formula, case, method, remark, result
a-SiO2 surface at a coverage of 4.1 OH/nm², "band of the rock of CH3 bonded to N (mixed with the rock of CH3 bonded to C; the higher in wavenumber of 2 such; 2 modes per cell) at the reacting site after the step O-H* + O-Hf(NEtMe)3* → (O)2Hf(NEtMe)2* + HNEtMe (earlier: Hf(NEtMe)4 binds at O-H and loses NEtMe as HNEtMe), 1.5 nm² cell", r2SCAN+rVV10, "not checked against measurements; one small patch, and a learned potential made the glass; the product may have lower forms", IR intensity per cell with the field normal to the surface 29 km/mol
otherwise H-covered Si(001)-2×1, "band of the scissor of SiH2 bonded to C and Cl (one mode per cell) at the reacting site after the step SiH2Cl2(g) → SiH2Cl* + Cl* (at the two atoms of one dimer (bare Si and bare C)), 2.4 nm² cell", PBEsol, "not checked against measurements; the product may have lower forms; rough, from few k-points", IR band intensity per simulation cell (sum over both field directions parallel to the surface) 150 km/mol
"NH2/NH-terminated β-Si3N4(0001) (6.0 NH2 nm⁻², 6.0 NH nm⁻²)", "band of the Hf-N stretch of N bonded to two C and Hf (mixed with the torsion of CH3 bonded to N; one mode per cell) at the reacting site after the step N-H* + HfCp(NMe2)3 → N-Hf(C5H5)(NMe2)2* + HNMe2, 1.5 nm² cell", PBEsol, "not checked against measurements; the product may have lower forms; less sure, as it couples to atoms that were held", IR intensity per cell with the field normal to the surface 0.8 km/mol